Task: estimate the VASP (RPBE) result for Cu3Pd-covered copper (111) strained by +2% and held at 400 °C under 100 Pa.
Answer: minimum energy change for swapping with a second-layer atom 0.09 eV, O + H reaction barrier 1.04 eV and base-10 logarithm of the cleaning time in seconds -0.16

Task: estimate the DFT code (PBE) result for Ru(0001)-supported Rh3Cu at 160 °C under a pressure of 10 Pa.
Answer: minimum energy change for swapping with a second-layer atom 0.56 eV, O + H reaction barrier 1.44 eV, energy barrier for the OH + H reaction 1.04 eV and base-10 logarithm of the cleaning time in seconds 2.22

Task: estimate the RPBE result for Pt/Rh(111) (ε = +0.5%, T = 180 °C, p = 10000 Pa).
Answer: minimum energy change for swapping with a second-layer atom 0.43 eV, O + H reaction barrier 0.84 eV and energy barrier for the OH + H reaction 0.23 eV